Calculated properties

Task: estimate the HSE03 result for Bi2RuFeO6 (C2/m, No. 12) (external pressure of 4.5 GPa).
Answer: net magnetic moment 0.60 μB per atom

Task: estimate the DFT (PBE) result for Er2V17B3 (R-3m, No. 166).
Answer: lattice constant a 9.056 Å and lattice constant c 13.50 Å

Q: What does DFT (PBE) give for Zr4CAs4 (I4/mmm) (-3.6% biaxial strain in the (001) plane)?
A: The lowest optical phonon at the zone centre (negative if imaginary) is -74.21 cm⁻¹.

Task: estimate the DFT-LDA result for c-Si.
Answer: calculated band gap 0.45 eV
In experiments on it, the band gap is 1.1 eV (crystalline).